Computed values

PW91 gives a (100)-oriented surface of LaAlO$_{3}$ (lanthanum aluminium oxide) (No. 140) (8.1 Å film) an electron affinity of 2.3 eV.
rev-vdW-DF2 gives SnGeSeTe (Pmc21) a mean atomic volume of 28 Å³ per atom.
r2SCAN meta-GGA gives the (010) surface of PtNiGe2 (P21/m) (3.6 Å film) a DOS near E$_{F}$ (about ±0.2 eV) of 0.467 states/eV per atom.
GGA-PBE gives Ca2 O6 Ti1 Zr1 (No. 87) a calculated electronic band gap of 2.8 eV.
revPBE predicts that C1 Ge1 Sn2(11$\bar{2}$0) (No. 160) (3.9 Å film) (remark: doubtful: it includes the strain energy of another functional's geometry) has a γ$_{surf}$ of 0.3 J m-2.
SevenNet-l3i5 (machine-learned potential) gives a neutral F interstitial in SiO2 (C2221) (36-atom cell, Si-rich) an E$_{f}$ of -0.3 eV.
GGA-PBE predicts that Al5 In1 N8 Y2 (No. 166) has a m$_{e}$* of 0.43 mₑ.
r2SCAN meta-GGA predicts that a neutral Al monovacancy (V$_{Al}$) (site 2 of 2) in Al4 Nb3 O16 Ta1 (No. 71) (24-atom cell) has a mean outward displacement of first-shell atoms from the defect site of 0.220 Å and a maximum host-atom displacement of 0.355 Å.